Computed values

Within r2SCAN+rVV10, B2Cl4 (Pbca) is found to have an atomic volume of 22.9 A^3/atom. Within r2SCAN+U+rVV10, KCoScCl6 (C2, monoclinic) is found to have a me* of 26.00 mₑ. Within r2SCAN meta-GGA, MgPd14Sn (P4/mmm, tetragonal) (remark: metallic, and in good metals electrons carry most of the heat) is found to have a K/G of 3.67, a vl of 4.58 km/s, a vt of 2.05 km/s, a mean acoustic wave velocity of 2.31 km/s, a Debye temperature (ΘD) of 277 K and a glass limit of κ_lat of 0.79 W m⁻¹ K⁻¹. Within r2SCAN meta-GGA, NaCaYH6 (P-6, hexagonal) is found to have an electron effective mass for density of states calculations of 3.0 mₑ, an effective density of states in the conduction band at room temperature of 1.3e+20 cm⁻³, an E_CB2 − E_CB1 of 0.56 eV, a hole effective mass mp* of 1.8 mₑ, a m*_DOS,h of 4.6 mₑ and a hole effective density of states (Nv) at room temperature of 2.5e+20 cm⁻³. Within r2SCAN+rVV10, Cs3NdBi2Te6 (C2/m) is found to have an electron effective mass at 3° from the a axis of 0.33 mₑ, an electron effective mass along b of 0.40 mₑ and a conduction-band effective mass at 3° from the normal to the (001) plane of 4.2 mₑ. NaV5Se8 (Cm, monoclinic) was studied in r2SCAN meta-GGA, where its principal EFG component Vzz at the Na site equals -0.28 ×10²¹ V/m², its ηQ(Na) equals 0.53, its magnitude of the Na quadrupole coupling constant equals 0.715 MHz and its highest nuclear quadrupole resonance frequency of sodium equals 0.374 MHz. The 193Ir Mössbauer effect in IrPd2Pt3 (C2/m, monoclinic) was studied in r2SCAN meta-GGA, where its Ir isomer shift relative to Ir metal equals -0.32 mm/s. Within r2SCAN+rVV10 shifted to the HSE06 gap, Cs3NbTeS3 (R3m, rhombohedral) is found to have a long-wavelength refractive index of 2.11, a high-frequency relative permittivity of 4.44, a n(589 nm) of 2.26, a birefringence in the long-wavelength limit of 0.058, a birefringence value (Δn) at λ = 589 nm of 0.109 and an Abbe number (νd) of 8.1. Within r2SCAN meta-GGA, Cs3GaSn4 (Pmmn, orthorhombic) is found to have a mean Bader atomic volume of cesium of 43.6 Å3, a mean Bader atomic volume of gallium of 28.0 Å3 and a mean Bader atomic volume of tin of 45.8 Å3. MgAl3Ge3 (R-3, rhombohedral) was studied in r2SCAN meta-GGA, where its real dielectric function ε1(633 nm) equals 14 and its imaginary part of the dielectric function at 633 nm equals 6.6. Within r2SCAN meta-GGA, the 119Sn Mössbauer effect in Mg2In8Sn (P4/mmm, tetragonal) is found to have an isomer shift (IS) at the Sn site relative to CaSnO3 or SnO2 of 2.64 mm/s, a Sn quadrupole splitting of -0.29 mm/s, a principal EFG component Vzz at the Sn site of 3.50 ×10²¹ V/m² and a ηQ(Sn) of 0.00. Within r2SCAN meta-GGA, YU3P4 (Cmmm, orthorhombic) is found to have a μ_0M_s of 0.50 T and an electron spin polarisation at εF of 62 %. Within r2SCAN meta-GGA, GdBN2 (R-3c, rhombohedral) is found to have a magnetization M of 0.00 Bohr magnetons per atom. Cu7Ag (C2/m, monoclinic) was studied in r2SCAN meta-GGA, where its density of states at the Fermi energy equals 0.27 per eV per atom. Within r2SCAN+U, RaNpO3 (Imma, orthorhombic) is found to have a size of the spin moment per neptunium atom with spin-orbit interaction included of 2.48 μ_B. Within r2SCAN meta-GGA, filled skutterudite Co4GaSb12 is found to have a NN Co–Sb separation of 2.54 angstrom and a NN Ga–Sb separation of 3.36 angstrom. Within r2SCAN+rVV10, ordered MnSe1.5S0.5 (P-3m1, trigonal) is found to have a magnetic moment at the Se site of -0.16 μ_B and a magnetic moment at the S site of -0.14 μ_B. Within r2SCAN meta-GGA, Rh2Pt9Au (P4/mmm) is found to have a Fermi-level DOS projected onto Rh 4d orbitals (per eV per Rh atom) of 1.59, a Fermi-level DOS projected onto Pt 5d orbitals (per eV per Pt atom) of 1.04 and a Fermi-level DOS projected onto Au 5d orbitals (per eV per Au atom) of 0.37. Within r2SCAN meta-GGA, K3Mo4O13F·3H2O (P-1, triclinic) is found to have an energy offset between the first and second valence bands of 0.00 eV. NaRhGeO4 (Imma) was studied in HSE06 hybrid DFT, where its calculated bandgap equals 3.44 eV. C6H8Br2HgN2 (P-1, triclinic) was studied in r2SCAN+rVV10, where its me* equals 4.60 mₑ. GaTh4Se3 (Pm-3m, cubic) was studied in r2SCAN+rVV10, where its Ga 4s PDOS per atom integrated over occupied states equals 1.1, its normalized first moment of the occupied Ga 4s projected density of states about EF equals -6.17 eV, its Ga 4p PDOS per atom integrated over occupied states equals 2.2, its normalized first moment of the occupied Ga 4p projected density of states about EF equals -1.70 eV, its Th 6d PDOS per atom integrated over occupied states equals 2.8 and its normalized first moment of the occupied Th 6d projected density of states about EF equals -3.04 eV. CaPtGa6 (P4/mmm) was studied in r2SCAN meta-GGA, where its ΔHf equals -0.52 eV per atom. Within r2SCAN meta-GGA, lambda-lanthanum borate is found to have a bulk modulus B of 113 GPa.